{"formula": "amorphous In-Ga-Zn oxide (In:Ga:Zn = 1:3:2)", "case": "O atom (of a hydroxyl; neighbours Zn at 2.08 Å (which has 4 O), Zn at 2.08 Å (4 O), In at 2.17 Å (6 O); H at 0.987 Å; 0.99 Å from the defect) at interstitial H (charge +1; as a hydroxyl; nearest metals Zn at 2.5 Å, Zn at 2.5 Å, In at 2.6 Å, In at 2.7 Å and In at 2.8 Å), 1 eV broadening, energy scale calibrated to ZnO's measured peak", "xc": "r²SCAN with half a core hole", "remark": "not checked against measurements; a learned potential made the glass", "O K-edge XAS peak cross-section (1st of 2 peaks) [Mb]": 1.03, "oxygen K-edge photoabsorption cross section at peak 2 of 2 [Mb]": 1.55}
{"formula": "amorphous oxide of In and Ga in the atomic ratio 1:5", "case": "O atom (neighbours Ga at 1.85 Å (which has 4 O), Ga at 1.85 Å (4 O), Ga at 1.97 Å (5 O); 2.5 Å from the defect) at an O vacancy (charge 0; the missing O was bonded to 3 Ga; nearest metals Ga at 1.5 Å, Ga at 2.0 Å, Ga at 2.1 Å, In at 3.5 Å and Ga at 3.7 Å), 1 eV broadening, energies calibrated against the measured ZnO peak", "xc": "LAK with a full core hole on r²SCAN geometries", "remark": "not checked against measurements; a learned potential made the glass", "O K-edge XAS peak cross-section (1st of 4 peaks) [Mb]": 1.06, "oxygen K-edge photoabsorption cross section at peak 2 of 4 [Mb]": 0.74, "maximum cross-section of the 3rd of 4 peaks in the O K-edge absorption spectrum [Mb]": 0.70, "cross section at the 4th of 4 maxima in the O K-edge XANES [Mb]": 0.78}
{"formula": "amorphous oxide of In and Ga in the atomic ratio 1:1", "case": "O atom (neighbours Ga at 1.90 Å (which has 4 O), Ga at 1.94 Å (4 O), Ga at 2.03 Å (6 O), In at 2.38 Å (6 O); 3.9 Å from the defect) at an O vacancy (charge +2; the missing O was bonded to 3 Ga; nearest metals Ga at 2.2 Å, Ga at 2.2 Å, Ga at 2.8 Å, Ga at 2.9 Å and Ga at 3.5 Å), 1 eV broadening, energies calibrated against the measured ZnO peak", "xc": "LAK with a full core hole on r²SCAN geometries", "remark": "not checked against measurements; a learned potential made the glass", "O K-edge XAS peak cross-section (1st of 2 peaks) [Mb]": 1.42, "oxygen K-edge photoabsorption cross section at peak 2 of 2 [Mb]": 0.86}
{"formula": "amorphous oxide of Ga and Zn in the atomic ratio 5:1", "case": "O atom (neighbours Ga at 1.81 Å (which has 4 O), Ga at 1.82 Å (4 O), Zn at 2.09 Å (4 O)), pristine, quenched model 8, 1 eV broadening, energies calibrated against the measured ZnO peak", "xc": "LAK with a full core hole on r²SCAN geometries", "remark": "not checked against measurements; a learned potential made the glass", "O K-edge XAS peak cross-section (1st of 2 peaks) [Mb]": 1.11, "oxygen K-edge photoabsorption cross section at peak 2 of 2 [Mb]": 0.73}
{"formula": "amorphous In-Ga-Zn oxide (In:Ga:Zn = 3:2:1)", "case": "O atom (neighbours Ga at 1.85 Å (which has 4 O), Zn at 1.89 Å (4 O), In at 2.17 Å (6 O)), defect-free, quenched sample 6, 1 eV broadening, energy scale calibrated to ZnO's measured peak", "xc": "r²SCAN with a full core hole", "remark": "not checked against measurements; a learned potential made the glass", "O K-edge XAS peak cross-section (1st of 2 peaks) [Mb]": 1.22, "oxygen K-edge photoabsorption cross section at peak 2 of 2 [Mb]": 0.52}
{"formula": "InGaZnO₄ quenched into the amorphous state at 270 K ps⁻¹", "case": "O atom (neighbours In at 2.09 Å (which has 3 O), In at 2.20 Å (5 O), In at 2.30 Å (6 O); 3.23 Å from the defect) at an O vacancy (charge 0; the missing O was bonded to 3 In and 1 Ga; nearest metals In at 1.5 Å, In at 2.1 Å, In at 2.4 Å, Ga at 2.8 Å and In at 3.7 Å), 1 eV broadening, energies calibrated against the measured ZnO peak", "xc": "r²SCAN with a full core hole", "remark": "not checked against measurements; a learned potential made the glass", "O K-edge XAS peak cross-section (1st of 3 peaks) [Mb]": 0.83, "oxygen K-edge photoabsorption cross section at peak 2 of 3 [Mb]": 0.70, "maximum cross-section of the 3rd of 3 peaks in the O K-edge absorption spectrum [Mb]": 0.46}
{"formula": "amorphous In-Zn oxide (In:Zn = 1:3)", "case": "O atom (neighbours Zn at 1.97 Å (which has 4 O), Zn at 2.02 Å (4 O), Zn at 2.04 Å (4 O), In at 2.22 Å (6 O)), defect-free, quenched sample 5, 1 eV broadening, energy scale calibrated to ZnO's measured peak", "xc": "r²SCAN with half a core hole", "remark": "not checked against measurements; a learned potential made the glass", "O K-edge XAS peak cross-section (1st of 2 peaks) [Mb]": 1.46, "oxygen K-edge photoabsorption cross section at peak 2 of 2 [Mb]": 0.51}
{"formula": "amorphous mixed oxide of indium, gallium and zinc in the atomic proportions 2:1:3", "case": "O atom (neighbours Zn at 1.94 Å (which has 5 O), Zn at 2.01 Å (4 O), In at 2.21 Å (6 O), In at 2.21 Å (5 O); 3.73 Å from the defect) at an O vacancy (charge 0; the missing O was bonded to 1 Ga and 3 Zn; nearest metals Ga at 1.6 Å, Zn at 1.7 Å, Zn at 1.9 Å, Zn at 2.4 Å and Zn at 3.4 Å), 1 eV broadening, energies calibrated against the measured ZnO peak", "xc": "LAK with a full core hole on r²SCAN geometries", "remark": "not checked against measurements; a learned potential made the glass", "O K-edge XAS peak cross-section (1st of 3 peaks) [Mb]": 0.87, "oxygen K-edge photoabsorption cross section at peak 2 of 3 [Mb]": 0.94, "maximum cross-section of the 3rd of 3 peaks in the O K-edge absorption spectrum [Mb]": 0.38}
{"formula": "amorphous oxide of In and Zn in the atomic ratio 1:5", "case": "O atom (of a hydroxyl; neighbours Zn at 1.97 Å (which has 4 O), Zn at 2.01 Å (4 O), Zn at 2.06 Å (4 O); H at 1.006 Å; 1.01 Å from the defect) at interstitial H (charge +1; as a hydroxyl; nearest metals Zn at 2.2 Å, Zn at 2.3 Å, Zn at 2.4 Å, Zn at 2.5 Å and Zn at 2.6 Å), 1 eV broadening, energies calibrated against the measured ZnO peak", "xc": "r²SCAN with half a core hole", "remark": "not checked against measurements; a learned potential made the glass", "O K-edge XAS peak cross-section (1st of 2 peaks) [Mb]": 1.45, "oxygen K-edge photoabsorption cross section at peak 2 of 2 [Mb]": 1.09}
{"formula": "amorphous mixed oxide of indium, gallium and zinc in the atomic proportions 1:4:1", "case": "O atom (neighbours Ga at 1.97 Å (which has 6 O), In at 2.12 Å (6 O), Ga at 2.16 Å (5 O), In at 2.16 Å (6 O)), pristine, quenched model 3, 1 eV broadening, energies calibrated against the measured ZnO peak", "xc": "r²SCAN with a full core hole", "remark": "not checked against measurements; a learned potential made the glass", "O K-edge XAS peak cross-section (1st of 2 peaks) [Mb]": 1.09, "oxygen K-edge photoabsorption cross section at peak 2 of 2 [Mb]": 0.82}
{"formula": "amorphous mixed oxide of indium, gallium and zinc in the atomic proportions 5:1:3", "case": "O atom (neighbours Ga at 1.97 Å (which has 5 O), Zn at 2.04 Å (4 O), In at 2.09 Å (5 O), In at 2.33 Å (7 O)), pristine, quenched model 5, 1 eV broadening, energies calibrated against the measured ZnO peak", "xc": "LAK with a full core hole on r²SCAN geometries", "remark": "not checked against measurements; a learned potential made the glass", "O K-edge XAS peak cross-section (1st of 2 peaks) [Mb]": 0.95, "oxygen K-edge photoabsorption cross section at peak 2 of 2 [Mb]": 0.73}
{"formula": "amorphous In-Zn oxide (In:Zn = 1:2)", "case": "O atom (neighbours In at 2.05 Å (which has 4 O), In at 2.20 Å (6 O), In at 2.45 Å (6 O), In at 2.49 Å (6 O); 2.19 Å from the defect) at an O vacancy (charge +2; the missing O was bonded to 2 In and 2 Zn; nearest metals In at 2.2 Å, Zn at 2.2 Å, In at 2.3 Å, Zn at 2.8 Å and Zn at 3.4 Å), 1 eV broadening, energy scale calibrated to ZnO's measured peak", "xc": "r²SCAN with half a core hole", "remark": "not checked against measurements; a learned potential made the glass", "O K-edge XAS peak cross-section (1st of 2 peaks) [Mb]": 1.21, "oxygen K-edge photoabsorption cross section at peak 2 of 2 [Mb]": 0.86}
{"formula": "amorphous Ga-Zn oxide (Ga:Zn = 1:1)", "case": "O atom (of a hydroxyl; neighbours Ga at 1.86 Å (which has 4 O), Zn at 1.97 Å (4 O); H at 0.986 Å; 0.99 Å from the defect) at interstitial H (charge +1; as a hydroxyl; nearest metals Ga at 2.4 Å, Zn at 2.4 Å, Ga at 2.7 Å, Ga at 2.7 Å and Zn at 2.9 Å), 1 eV broadening, energy scale calibrated to ZnO's measured peak", "xc": "LAK with a full core hole on r²SCAN geometries", "remark": "not checked against measurements; a learned potential made the glass; includes a lasting rearrangement of the glass", "O K-edge XAS peak cross-section (1st of 2 peaks) [Mb]": 1.42, "oxygen K-edge photoabsorption cross section at peak 2 of 2 [Mb]": 0.45}
{"formula": "amorphous oxide of Ga and Zn in the atomic ratio 2:1", "case": "O atom (neighbours Ga at 1.82 Å (which has 4 O), Ga at 1.83 Å (4 O), Zn at 2.02 Å (4 O); 2.28 Å from the defect) at an O vacancy (charge +2; the missing O was bonded to 3 Ga; nearest metals Ga at 2.3 Å, Ga at 2.4 Å, Ga at 2.7 Å, Zn at 2.9 Å and Ga at 3.1 Å), 1 eV broadening, energies calibrated against the measured ZnO peak", "xc": "r²SCAN with half a core hole", "remark": "not checked against measurements; a learned potential made the glass; includes a lasting rearrangement of the glass", "O K-edge XAS peak cross-section (1st of 2 peaks) [Mb]": 1.31, "oxygen K-edge photoabsorption cross section at peak 2 of 2 [Mb]": 0.48}
{"formula": "amorphous In₂O₃", "case": "O atom (neighbours In at 2.07 Å (which has 5 O), In at 2.08 Å (5 O), In at 2.11 Å (4 O)), pristine, quenched model 7, 1 eV broadening, energies calibrated against the measured ZnO peak", "xc": "r²SCAN with half a core hole", "remark": "not checked against measurements; a learned potential made the glass", "O K-edge XAS peak cross-section (1st of 4 peaks) [Mb]": 1.19, "oxygen K-edge photoabsorption cross section at peak 2 of 4 [Mb]": 0.92, "maximum cross-section of the 3rd of 4 peaks in the O K-edge absorption spectrum [Mb]": 0.57, "cross section at the 4th of 4 maxima in the O K-edge XANES [Mb]": 0.60}
{"formula": "amorphous mixed oxide of indium, gallium and zinc in the atomic proportions 2:1:2", "case": "O atom (neighbours Ga at 1.91 Å (which has 5 O), In at 2.13 Å (5 O), Zn at 2.17 Å (4 O), In at 2.30 Å (6 O)), pristine, quenched model 7, 1 eV broadening, energies calibrated against the measured ZnO peak", "xc": "r²SCAN with half a core hole", "remark": "not checked against measurements; a learned potential made the glass", "O K-edge XAS peak cross-section (1st of 2 peaks) [Mb]": 1.30, "oxygen K-edge photoabsorption cross section at peak 2 of 2 [Mb]": 1.01}
{"formula": "amorphous mixed oxide of indium, gallium and zinc in the atomic proportions 1:1:2", "case": "O atom (neighbours Zn at 1.98 Å (which has 4 O), Zn at 2.00 Å (4 O), In at 2.15 Å (5 O), In at 2.25 Å (6 O); 2.56 Å from the defect) at an O vacancy (charge 0; the missing O was bonded to 1 In and 2 Zn; nearest metals Zn at 1.6 Å, Zn at 1.6 Å, In at 2.1 Å, Zn at 2.8 Å and In at 3.0 Å), 1 eV broadening, energies calibrated against the measured ZnO peak", "xc": "r²SCAN with a full core hole", "remark": "not checked against measurements; a learned potential made the glass", "O K-edge XAS peak cross-section (1st of 2 peaks) [Mb]": 0.80, "oxygen K-edge photoabsorption cross section at peak 2 of 2 [Mb]": 0.88}
{"formula": "amorphous oxide of In and Ga in the atomic ratio 2:1", "case": "O atom (neighbours Ga at 1.91 Å (which has 6 O), In at 2.06 Å (5 O), In at 2.12 Å (6 O)), pristine, quenched model 5, 1 eV broadening, energies calibrated against the measured ZnO peak", "xc": "LAK with a full core hole on r²SCAN geometries", "remark": "not checked against measurements; a learned potential made the glass", "O K-edge XAS peak cross-section (1st of 4 peaks) [Mb]": 0.83, "oxygen K-edge photoabsorption cross section at peak 2 of 4 [Mb]": 0.72, "maximum cross-section of the 3rd of 4 peaks in the O K-edge absorption spectrum [Mb]": 0.73, "cross section at the 4th of 4 maxima in the O K-edge XANES [Mb]": 0.36}
{"formula": "amorphous Ga-Zn oxide (Ga:Zn = 1:2)", "case": "O atom (neighbours Ga at 1.87 Å (which has 4 O), Ga at 1.95 Å (4 O), Zn at 2.07 Å (4 O), Zn at 2.16 Å (4 O); 2.89 Å from the defect) at an O vacancy (charge +2; the missing O was bonded to 3 Zn; nearest metals Zn at 2.1 Å, Zn at 2.7 Å, Zn at 2.7 Å, Ga at 3.2 Å and Zn at 3.3 Å), 1 eV broadening, energy scale calibrated to ZnO's measured peak", "xc": "r²SCAN with half a core hole", "remark": "not checked against measurements; a learned potential made the glass; includes a lasting rearrangement of the glass", "O K-edge XAS peak cross-section (1st of 4 peaks) [Mb]": 1.32, "oxygen K-edge photoabsorption cross section at peak 2 of 4 [Mb]": 1.20, "maximum cross-section of the 3rd of 4 peaks in the O K-edge absorption spectrum [Mb]": 0.78, "cross section at the 4th of 4 maxima in the O K-edge XANES [Mb]": 0.52}
{"formula": "amorphous oxide of In and Ga in the atomic ratio 1:2", "case": "O atom (of a hydroxyl; neighbours Ga at 1.86 Å (which has 5 O), In at 2.28 Å (5 O); H at 0.973 Å; 0.97 Å from the defect) at interstitial H (charge +1; as a hydroxyl; nearest metals Ga at 2.5 Å, In at 2.9 Å, In at 2.9 Å, Ga at 3.0 Å and Ga at 3.2 Å), 1 eV broadening, energies calibrated against the measured ZnO peak", "xc": "r²SCAN with a full core hole", "remark": "not checked against measurements; a learned potential made the glass; the structure isn't a minimum in HSE06", "O K-edge XAS peak cross-section (1st of 2 peaks) [Mb]": 1.46, "oxygen K-edge photoabsorption cross section at peak 2 of 2 [Mb]": 0.71}
{"formula": "amorphous In-Ga-Zn oxide (In:Ga:Zn = 2:3:1)", "case": "O atom (neighbours Ga at 1.84 Å (which has 5 O), Zn at 1.97 Å (4 O), In at 2.06 Å (5 O)), defect-free, quenched sample 8, 1 eV broadening, energy scale calibrated to ZnO's measured peak", "xc": "r²SCAN with half a core hole", "remark": "not checked against measurements; a learned potential made the glass", "O K-edge XAS peak cross-section (1st of 5 peaks) [Mb]": 1.08, "oxygen K-edge photoabsorption cross section at peak 2 of 5 [Mb]": 0.93, "maximum cross-section of the 3rd of 5 peaks in the O K-edge absorption spectrum [Mb]": 0.51, "cross section at the 4th of 5 maxima in the O K-edge XANES [Mb]": 0.49, "cross section at the 5th of 5 maxima in the O K-edge XANES [Mb]": 0.49}
{"formula": "amorphous mixed oxide of indium, gallium and zinc in the atomic proportions 2:1:1", "case": "O atom (neighbours In at 2.05 Å (which has 4 O), In at 2.07 Å (5 O), In at 2.12 Å (5 O); 2.22 Å from the defect) at an O vacancy (charge +2; the missing O was bonded to 2 In and 2 Ga; nearest metals In at 2.2 Å, In at 2.5 Å, Ga at 2.5 Å, Ga at 2.6 Å and In at 3.0 Å), 1 eV broadening, energies calibrated against the measured ZnO peak", "xc": "r²SCAN with a full core hole", "remark": "not checked against measurements; a learned potential made the glass; includes a lasting rearrangement of the glass", "O K-edge XAS peak cross-section (1st of 3 peaks) [Mb]": 1.27, "oxygen K-edge photoabsorption cross section at peak 2 of 3 [Mb]": 0.60, "maximum cross-section of the 3rd of 3 peaks in the O K-edge absorption spectrum [Mb]": 0.52}
{"formula": "amorphous Ga₂O₃", "case": "O atom (neighbours Ga at 1.85 Å (which has 4 O), Ga at 1.88 Å (4 O), Ga at 1.92 Å (5 O)), pristine, quenched model 8, 1 eV broadening, energies calibrated against the measured ZnO peak", "xc": "r²SCAN with half a core hole", "remark": "not checked against measurements; a learned potential made the glass", "O K-edge XAS peak cross-section (1st of 3 peaks) [Mb]": 1.16, "oxygen K-edge photoabsorption cross section at peak 2 of 3 [Mb]": 1.38, "maximum cross-section of the 3rd of 3 peaks in the O K-edge absorption spectrum [Mb]": 0.39}
{"formula": "amorphous oxide of In and Ga in the atomic ratio 3:1", "case": "O atom (neighbours Ga at 1.86 Å (which has 4 O), In at 2.09 Å (5 O), In at 2.22 Å (5 O); 2.57 Å from the defect) at an O vacancy (charge 0; the missing O was bonded to 3 In and 1 Ga; nearest metals Ga at 1.6 Å, In at 2.0 Å, In at 2.3 Å, In at 2.7 Å and Ga at 3.4 Å), 1 eV broadening, energies calibrated against the measured ZnO peak", "xc": "r²SCAN with half a core hole", "remark": "not checked against measurements; a learned potential made the glass; it may ionize in a larger cell", "O K-edge XAS peak cross-section (1st of 3 peaks) [Mb]": 1.00, "oxygen K-edge photoabsorption cross section at peak 2 of 3 [Mb]": 1.07, "maximum cross-section of the 3rd of 3 peaks in the O K-edge absorption spectrum [Mb]": 0.72}